Calculations on neutral V_S (3-fold site) in RbPS3 (Immm, orthorhombic) (relative to the pure elements, supercell of 40 atoms) with r2SCAN+D3(BJ)-ATM (remark: doubtful: it includes the strain energy of another functional's geometry) yield a formation energy E_f of 1.20 eV. With optB88-vdW, we obtain for the (001) surface of Sc2ZnN (Cmcm) (6.6 Å film) an average DOS within approximately ±0.2 eV of the Fermi level of 0.888 states/eV per atom. With optB88-vdW, we obtain for Lu substituting for Y in MgYPt2P2 (P63/mmc) (1 in 6) (remark: doubtful: it includes the strain energy of another functional's geometry) a ΔE_sub of 0.46 eV. Calculations on AlZnBa2 (R3m, rhombohedral) with BEEF-vdW yield an average DOS within approximately ±0.2 eV of the Fermi level of 1.121 states/eV per atom and an average v_F of 2.312 10⁵ m/s.